DFT results

PBE0-D3(BJ)//ωB97X-D3(BJ) gives the gas-phase dissociative electron attachment e⁻ + AlMe2(NHtBu) → AlMe2 + NHtBu⁻ (remark: not checked against measurements) a 0 K thermochemical limit for the reaction of 3.55 eV.
B2GP-PLYP-D3(BJ)//ωB97X-D3(BJ) gives Br⁻ production by DEA to gas-phase SbOBr with SbO as the neutral fragment (remark: not checked against measurements) a 0 K thermochemical limit for the reaction of -0.41 eV.
HSE06 (relaxed in HSE06) + transition-state theory with r2SCAN prefactors predicts that interstitial hydrogen in amorphous InGaZnO<sub>4</sub> quenched at 270 K/ps (realization no. 8 of the 168-atom cell) (remark: a learned potential made the glass; the activation energy is too high, to judge by measurements) has a log10(D [cm²/s]) (q = +1, T = 100 °C) of -16.3, a log10(D [cm²/s]) (q = +1, T = 200 °C) of -13.2, a log10(D [cm²/s]) (q = +1, T = 300 °C) of -11.2 and a log10(D [cm²/s]) (q = +1, T = 400 °C) of -9.8.
RPBE ΔSCF on r2SCAN+rVV10 geometries predicts that a C atom (bonded to H and 2 C, and to 2 Ru of the surface; one of 2 alike) of intact adsorbed (2,4-dimethylpentadienyl)(ethylcyclopentadienyl)ruthenium on clean (0001) surface of ruthenium (coverage = 0.99/nm2) (remark: not checked against measurements; partly dissociated, with a bond stretched by over 18%) has a core-level C 1s binding-energy shift (relative to C bonded to H, 2 C and Ru in gaseous Ru(EtCp)(dmpd), 1.43, 1.43 and 2.20 Å from its heavy neighbours, after adding the adsorbate-free surface's work function) of -0.29 eV.
r2SCAN predicts that ruthenium at the coincidence-lattice interface of rhodium (111) with the titanium-terminated (111) face of TiN (one solute atom per 1.00 nm², with TiN strained -0.4% and -0.4% to fit a 16:13 surface-cell match at 13.9° rotation) (remark: not checked against measurements; an idealized interface, with no sites tried inside the TiN) has a segregation energy at the most stable site, relative to a substitutional site in bulk Rh (negative = favorable segregation) of 0.10 eV.
r2SCAN+rVV10//rev-vdW-DF2 predicts that the reaction cyclo[CH(O)CHCHCHCHCH]* → C6H6* + O* on Rh(211) (remark: the same calculation in rev-vdW-DF2 missed its lab check; the slab's lower magnetic state isn't used) has a forward barrier E<sub>a</sub>,fwd, referenced to the adsorbed reactant of 0.65 eV.
optB88-vdW//r2SCAN+rVV10 predicts that the reaction [C4H10O3P]H* + Hf(NMe2)4 → [C4H10O3P]Hf(NMe2)3* + HNMe2 (Hf(NMe2)4 = tetrakis(dimethylamido)hafnium) at a full inhibitor layer of butylphosphonic acid (bound by BuPO3H2 + OH* → PC4H10O3* + H2O; 3.4 per nm²), less one molecule per cell, on a-TiO<sub>2</sub> (4.1 OH/nm²) (lateral cell area: 1.46 nm²) (remark: not checked against measurements; one patch of a glass that a learned potential made; the reference layer relaxed to a lower form) has a reaction energy from the separated reactants to the adsorbed products of -2.62 eV and a net reaction energy with reactants and products at infinite separation of -1.91 eV.
r2SCAN predicts that a F interstitial defect (F<sub>i</sub>) in nickel monosilicide [Pnma, no. 62] (a further low-energy site, F surrounded by 1 Si and 3 Ni, offset 1.02 Å from the closest undisplaced Si position) (remark: not checked against measurements) has a relative energy (above r2SCAN's most stable site, which has F next to 1 Si and 2 Ni, host Si displaced off the lattice sites; without zero-point energy) of 0.08 eV.